compound; system; theory; remark; nuclear quadrupole coupling constant C_Q of ¹⁷O [MHz]
amorphous InGaZnO4 (cooled at 3 K/ps); "O atom (bonded to 2 In and 2 Zn; 3.65 Å from the defect) at interstitial H (charge +1; as a hydroxyl; nearest metals Zn at 2.5 Å, In at 2.6 Å, Ga at 2.9 Å, Zn at 2.9 Å and Zn at 3.1 Å)"; LAK on r²SCAN geometries; "such values missed their lab check; a learned potential made the glass; includes a lasting rearrangement of the glass; the sign means little, as η is near 1"; 2.35